Computed values

formula, symmetry, system, method, remark, result
Ta, Im-3m, "S in an interstitial position, ground-state configuration, S adjacent to 6 Ta", r2SCAN, "rough, from a coarse k-mesh", defect relaxation volume 18.6 Å3
sapphire (Al2O3), -, "Al-site Ca complexed with Cu in an interstitial position, ground-state configuration in each charge state", DD-r²SCAN, not checked against measurements, "relaxation volume in charge state 0 21.6 Å3; strain derivative of the formation energy in charge state 0 under tensile biaxial strain in the (001) plane -632 meV/%; dE_f/dε (uniaxial stress ∥ [100], tensile ε > 0, q = 0) -223 meV/%"
baddeleyite-type HfO2, -, "Hf-site Ba complexed with Hf-site Sr, ground-state configuration in each charge state", HSE06, the pair may not be bound; not checked against measurements, "relaxation volume ΔV_rel of the -4 charge state, Fermi energy at the valence band edge 22.0 Å3; V_rel (q = -4, EF = CBM) 21.8 Å3; dE_f/dε_∥ ((001) biaxial strain, tension positive, charge state -4, EF = E_VBM) -742 meV/%; first derivative of the defect formation energy with respect to tensile strain, [100] uniaxial stress, q = -4, Fermi level pinned at the top of the valence band -228 meV/%"
cubic GaAs, -, "Ga-site Ag, ground-state configuration in each charge state", HSE06, -, "relaxation volume in charge state 0 5.7 Å3; strain derivative of the formation energy in charge state 0 under tensile biaxial strain in the (001) plane -30 meV/%; strain sensitivity of the defect formation energy under [110] uniaxial tensile stress, signed minimum over orientations (q = 0) -39 meV/%; strain sensitivity of the defect formation energy under [110] uniaxial tensile stress, signed maximum over orientations (q = 0) 10 meV/%"
zinc-blende ZnS, F-43m, "Zn-site Pb, ground-state configuration in each charge state", r2SCAN, not checked against measurements, "relaxation volume ΔV_rel of the +2 charge state, Fermi energy at the valence band edge 23.5 Å3; V_rel (q = +2, EF = CBM) 42.3 Å3; dE_f/dε_∥ ((001) biaxial strain, tension positive, charge state +2, EF = E_VBM) -93 meV/%; first derivative of the defect formation energy with respect to tensile strain, [110] uniaxial stress, q = +2, Fermi level pinned at the top of the valence band -48 meV/%"
3C-SiC, -, "Si-site Sn complexed with a Si monovacancy, minimum-energy geometry along the jump path", DD-r²SCAN, not checked against measurements, "relaxation volume ΔV_rel of the +1 charge state, Fermi energy at the valence band edge -1.9 Å3; V_rel (q = +1, EF = CBM) -2.2 Å3"
cubic Sc2O3, -, "Sc-site Mg complexed with Sc-site Mg, ground-state configuration in each charge state", r2SCAN, not checked against measurements, "relaxation volume in charge state 0 -2.3 Å3; (dE_f/dε_∥)_min over orientations, (001) biaxial strain, tension positive, q = 0 -27 meV/%; upper bound over defect orientations of the formation energy change per unit tensile biaxial strain in the (001) plane, defect charge 0 130 meV/%; strain sensitivity of the defect formation energy under [110] uniaxial tensile stress, signed minimum over orientations (q = 0) -17 meV/%; strain sensitivity of the defect formation energy under [110] uniaxial tensile stress, signed maximum over orientations (q = 0) 100 meV/%"
zircon-type HfSiO4, -, "Si-site B complexed with Hf-site Y, ground-state configuration in each charge state", DD-r²SCAN, not checked against measurements, "relaxation volume ΔV_rel of the -1 charge state, Fermi energy at the valence band edge 2.7 Å3; V_rel (q = -1, EF = CBM) -1.2 Å3"